## corundum (aluminium oxide), nearest-neighbor V(O)–Mg(Al) pair, total magnetization (μB): 1 for q = 0, 0 for q = -1
DD-r2SCAN results
remark: such values missed their lab check
PL band width W(0 K) for electron capture by the 0 state: 0.78 eV
emission linewidth at 0 K for hole capture by the -1 charge state: 0.82 eV

## bixbyite In2O3 [Ia-3], Ag on In's site, on the In site with 6 O neighbours at a mean 2.18 Å, net spin 0 μB at charge +2 and 1 μB at charge +1
DD-r2SCAN results
remark: a lower electronic state was found; such values missed their lab check
PL band width W(0 K) for electron capture by the +2 state: 0.48 eV

## monoclinic gallia, nearest-neighbor V(O)–Hf(Ga) pair, on the 6-fold O-coordinated Ga site (mean Ga–O 2.00 Å) and the 4-fold Ga-coordinated O site (mean O–Ga 2.01 Å), magnetic moment 1 μB in the +2 charge state and 0 μB in the +1 state, metastable configuration for charges +2 and +1
HISS results
remark: one charge is never the lowest (negative U); the pair isn't bound at some charges; such values missed their lab check
PL band width W(0 K) for electron capture by the +2 state: 0.51 eV

## zinc-blende InP [F-43m], Pd on In's site, net spin 2 μB at charge -1 and 1 μB at charge -2
DD-r2SCAN results
remark: the spin is unsure; such values missed their lab check
emission linewidth at 0 K for hole capture by the -2 charge state: 0.13 eV

## C (carbon) [Fd-3m, #227], Ag(C) center, total magnetization (μB): 2 for q = -1, 1 for q = -2
DD-r2SCAN results
remark: the spin is unsure; such values missed their lab check
PL band width W(0 K) for electron capture by the -1 state: 0.16 eV
emission linewidth at 0 K for hole capture by the -2 charge state: 0.16 eV

## Si2N2O [Cmc21], Cr on Si's site, net spin 3 μB at charge -1 and 4 μB at charge -2
r2SCAN results
remark: such values missed their lab check
emission linewidth at 0 K for hole capture by the -2 charge state: 0.60 eV

## GaAs (gallium(III) arsenide), nearest-neighbor H(i)–N(As) pair, total magnetization (μB): 0 for q = +1, 1 for q = 0
r2SCAN results
remark: such values missed their lab check
emission linewidth at 0 K for hole capture by the 0 charge state: 0.18 eV

## 4H-SiC [P63mc], interstitial C next to interstitial O, net spin 1 μB at charge +1 and 0 μB at charge 0
r2SCAN results
remark: such values missed their lab check
PL band width W(0 K) for electron capture by the +1 state: 0.27 eV
emission linewidth at 0 K for hole capture by the 0 charge state: 0.46 eV

## zinc-blende GaP [F-43m], Sb on Ga's site, net spin 1 μB at charge +1 and 0 μB at charge 0
HSE06 results
remark: such values missed their lab check
PL band width W(0 K) for electron capture by the +1 state: 0.11 eV
emission linewidth at 0 K for hole capture by the 0 charge state: 0.16 eV

## baddeleyite-type hafnium dioxide, nearest-neighbor N(i)–Ti(Hf) pair, total magnetization (μB): 1 for q = 0, 0 for q = -1
HISS results
remark: one charge is never the lowest (negative U); the host also self-traps holes; such values missed their lab check
emission linewidth at 0 K for hole capture by the -1 charge state: 0.59 eV

## zinc-blende CdTe [F-43m], Ni on Cd's site, net spin 2 μB at charge 0 and 1 μB at charge -1
DD-r2SCAN results
remark: such values missed their lab check
PL band width W(0 K) for electron capture by the 0 state: 0.10 eV
emission linewidth at 0 K for hole capture by the -1 charge state: 0.11 eV

## antiferrodistortive strontium titanium oxide, Os(Ti) center, total magnetization (μB): 3 for q = +1, 2 for q = 0
r2SCAN results
remark: depends on the cell's size; may include a distortion of the host itself; such values missed their lab check
emission linewidth at 0 K for hole capture by the 0 charge state: 0.47 eV

## ordered Hf0.5Zr0.5O2 [Pc, #7], C(O) center, O position, neighbour shell 2 Hf + 2 Zr averaging 2.19 Å, spin moment 0 μB at q = +4, 1 μB at q = +3, metastable at q = +4
HISS results
remark: it has rearranged away from the named sites; such values missed their lab check
PL band width W(0 K) for electron capture by the +4 state: 0.58 eV

## GaN (gallium(III) nitride), nearest-neighbor F(N)–Be(Ga) pair, total magnetization (μB): 1 for q = 0, 0 for q = -1
HSE06 results
remark: one charge is never the lowest (negative U); such values missed their lab check
emission linewidth at 0 K for hole capture by the -1 charge state: 0.46 eV

## AlN (aluminium nitride), nearest-neighbor H(i)–Ti(Al) pair, spin magnetic moments of 1 and 0 μB in charge states +1 and 0, respectively, metastable in charge state 0
r2SCAN results
remark: one charge is never the lowest (negative U); a lower electronic state was found; such values missed their lab check
emission linewidth at 0 K for hole capture by the 0 charge state: 0.53 eV

## monoclinic ZrO2 [P21/c], Au on Zr's site, net spin 1 μB at charge -4 and 0 μB at charge -5
r2SCAN results
remark: it has rearranged away from the named sites; one charge is never the lowest (negative U); an unsure charge correction; the host also self-traps holes; such values missed their lab check
emission linewidth at 0 K for hole capture by the -5 charge state: 0.43 eV